Formula; Space group; System; Method; Result
MnSeF; P3m1; +2.25% [112̄0]/[11̄00] shear strain; PBEsol+DMFT; "largest persistent d-electron local moment in the paramagnet 4.512 Bohr magnetons; maximum short-time (τ = 0) d-shell moment 4.576 Bohr magnetons"
HfZrPt₄Ni₂; I4/mmm; -; PBEsol+DMFT; "largest persistent d-electron local moment in the paramagnet 0.036 Bohr magnetons; maximum short-time (τ = 0) d-shell moment 1.011 Bohr magnetons; mass enhancement factor 1.157"
ScNiSi; P6̄2m; keeping the ScNiAl lattice; PBEsol+DMFT; "largest persistent d-electron local moment in the paramagnet 0.037 Bohr magnetons; maximum short-time (τ = 0) d-shell moment 1.008 Bohr magnetons; mass enhancement factor 1.105"
MoPt2; I4/mmm; -; PBEsol+DMFT; "largest persistent d-electron local moment in the paramagnet 0.346 Bohr magnetons; maximum short-time (τ = 0) d-shell moment 1.825 Bohr magnetons; mass enhancement factor 1.284"
Zr₂NiAl; Pmm2; -; PBEsol+DMFT; "largest persistent d-electron local moment in the paramagnet 0.140 Bohr magnetons; maximum short-time (τ = 0) d-shell moment 1.057 Bohr magnetons; mass enhancement factor 1.151"
ordered Hf₀.₅Ti₀.₅O₃; Pm; -; PBEsol+DMFT; "largest persistent d-electron local moment in the paramagnet 0.000 Bohr magnetons; maximum short-time (τ = 0) d-shell moment 1.159 Bohr magnetons"
IrRh; Pmmn; -; PBEsol+DMFT; "largest persistent d-electron local moment in the paramagnet 0.096 Bohr magnetons; maximum short-time (τ = 0) d-shell moment 1.292 Bohr magnetons; mass enhancement factor 1.108"
Sc₂Ru₃Pt; R3̄m; -; PBEsol+DMFT; "largest persistent d-electron local moment in the paramagnet 0.154 Bohr magnetons; maximum short-time (τ = 0) d-shell moment 1.542 Bohr magnetons; mass enhancement factor 1.187"
1T-NbTe₂; -; -; PBEsol+DMFT; "largest persistent d-electron local moment in the paramagnet 0.230 Bohr magnetons; maximum short-time (τ = 0) d-shell moment 1.774 Bohr magnetons; mass enhancement factor 1.149"
ordered Zr₀.₅Ti₀.₅Se₂; P2/m; -; PBEsol+DMFT; "largest persistent d-electron local moment in the paramagnet 0.000 Bohr magnetons; maximum short-time (τ = 0) d-shell moment 1.453 Bohr magnetons; mass enhancement factor 1.055"
Nb3Se; Pm-3n; -; PBEsol+DMFT; "largest persistent d-electron local moment in the paramagnet 0.068 Bohr magnetons; maximum short-time (τ = 0) d-shell moment 1.720 Bohr magnetons; mass enhancement factor 1.083"
WCr2O8; P-3m1; -; PBEsol+DMFT; "largest persistent d-electron local moment in the paramagnet 0.340 Bohr magnetons; maximum short-time (τ = 0) d-shell moment 1.746 Bohr magnetons; mass enhancement factor 1.359"